Simulation summary

## CuGaSn3O8 [Cm], neutral O vacancy (site 4 of 6), 26-atom cell
r²SCAN results
average nearest-neighbor outward relaxation at the defect site: -0.067 Å
largest host-atom relaxation distance: 0.158 Å

## Nb3S5 [P1, #1], neutral missing S atom (V_S) (site 5 of 10), periodic cell with 32 atoms
r²SCAN results
average nearest-neighbor outward relaxation at the defect site: 0.007 Å
largest host-atom relaxation distance: 0.073 Å

## MgLa2YO [P4/mmm, #123], neutral missing Mg atom (V_Mg), periodic cell with 40 atoms
r²SCAN results
average nearest-neighbor outward relaxation at the defect site: 0.002 Å
largest host-atom relaxation distance: 0.221 Å

## Sr2PtZn3Ga4 [P-4m2, #115], neutral missing Sr atom (V_Sr), periodic cell with 30 atoms
r²SCAN results
average nearest-neighbor outward relaxation at the defect site: -0.042 Å
largest host-atom relaxation distance: 0.178 Å

## Sr3Mg2Au4Ga2 [P-3m1, #164], neutral Ga antisite on the Mg site (Ga_Mg), periodic cell with 33 atoms
r²SCAN results
average nearest-neighbor outward relaxation at the defect site: -0.097 Å
largest host-atom relaxation distance: 0.145 Å

## SnGe7 [P-4m2, #115], neutral missing Ge atom (V_Ge) (site 2 of 4), periodic cell with 32 atoms
r²SCAN results
average nearest-neighbor outward relaxation at the defect site: -0.395 Å
largest host-atom relaxation distance: 0.546 Å

## WMoRuNi [Pmmm, #47], neutral Ni antisite on the W site (Ni_W), periodic cell with 32 atoms
r²SCAN results
average nearest-neighbor outward relaxation at the defect site: -0.031 Å
largest host-atom relaxation distance: 0.045 Å

## Hf3ZrS2Se6 [Cm, #8], neutral missing S atom (V_S) (next to 2 Hf and 1 Zr), periodic cell with 36 atoms
r²SCAN+D3(BJ) results
average nearest-neighbor outward relaxation at the defect site: 0.379 Å
largest host-atom relaxation distance: 0.382 Å

## HfPt2NiSi4 [Pm, #6], neutral missing Hf atom (V_Hf), periodic cell with 32 atoms
PBEsol results
average nearest-neighbor outward relaxation at the defect site: -0.116 Å
largest host-atom relaxation distance: 0.768 Å

## Nb3Cu [P4/nmm, #129], neutral missing Nb atom (V_Nb) (next to 5 Cu and 4 Nb), periodic cell with 32 atoms
r²SCAN results
average nearest-neighbor outward relaxation at the defect site: -0.045 Å
largest host-atom relaxation distance: 0.072 Å

## In2AlBSb4 [P1], neutral In vacancy (site 1 of 2), 32-atom cell
r²SCAN results
average nearest-neighbor outward relaxation at the defect site: -0.423 Å
largest host-atom relaxation distance: 0.670 Å

## Cs4HF3 [Pm-3m, #221], neutral missing H atom (V_H), periodic cell with 32 atoms
r²SCAN results
average nearest-neighbor outward relaxation at the defect site: 0.056 Å
largest host-atom relaxation distance: 0.056 Å

## Fe2GaAl [Fm-3m, #225], neutral missing Al atom (V_Al), periodic cell with 32 atoms
PBEsol results
average nearest-neighbor outward relaxation at the defect site: -0.191 Å
largest host-atom relaxation distance: 0.191 Å

## In3AlAs4 [Amm2, #38], neutral missing As atom (V_As) (next to 2 Al and 2 In), periodic cell with 32 atoms
r²SCAN results
average nearest-neighbor outward relaxation at the defect site: -0.076 Å
largest host-atom relaxation distance: 0.558 Å

## WMoO4 [P-6m2], neutral Mo vacancy, under +2% of biaxial strain in the (0001) plane, 24-atom cell
rev-vdW-DF2 results
average nearest-neighbor outward relaxation at the defect site: 0.123 Å
largest host-atom relaxation distance: 0.164 Å

## Ba2PI [R-3m, #166], neutral missing P atom (V_P), periodic cell with 28 atoms
r²SCAN results
average nearest-neighbor outward relaxation at the defect site: 0.099 Å
largest host-atom relaxation distance: 0.102 Å

## In7AlAs8 [Pmm2, #25], neutral As antisite on the In site (As_In) (site 3 of 5), periodic cell with 32 atoms
r²SCAN results
average nearest-neighbor outward relaxation at the defect site: -0.016 Å
largest host-atom relaxation distance: 0.062 Å

## Si2CGe [Pmc21], neutral Si vacancy (site 3 of 4), 32-atom cell
r²SCAN results
remark: doubtful: a label or description may not fit the structure that was computed
average nearest-neighbor outward relaxation at the defect site: 0.343 Å

## VPdS2 [P-6m2, #187], neutral missing vanadium atom (Va_V), periodic cell with 36 atoms
r²SCAN results
average nearest-neighbor outward relaxation at the defect site: 0.017 Å
largest host-atom relaxation distance: 0.287 Å

## HfCo2 [Fd-3m, #227], neutral Co antisite on the Hf site (Co_Hf), periodic cell with 24 atoms
r²SCAN results
average nearest-neighbor outward relaxation at the defect site: -0.054 Å
largest host-atom relaxation distance: 0.214 Å

## HfIr3B4 [P-3], neutral Hf vacancy, 48-atom cell
r²SCAN results
average nearest-neighbor outward relaxation at the defect site: -0.059 Å
largest host-atom relaxation distance: 0.143 Å

## Ti4C3Bi [R-3m, #166], neutral missing Bi atom (V_Bi), periodic cell with 32 atoms
r²SCAN results
average nearest-neighbor outward relaxation at the defect site: -0.022 Å
largest host-atom relaxation distance: 0.058 Å

## Ta3TiVC5 [R3m, #160], neutral vanadium antisite on the Ti site, periodic cell with 40 atoms
r²SCAN results
average nearest-neighbor outward relaxation at the defect site: -0.017 Å
largest host-atom relaxation distance: 0.098 Å

## RbLiCd3O4 [Cm, #8], neutral missing O atom (V_O) (site 1 of 4), periodic cell with 27 atoms
r²SCAN results
average nearest-neighbor outward relaxation at the defect site: -0.112 Å
largest host-atom relaxation distance: 0.308 Å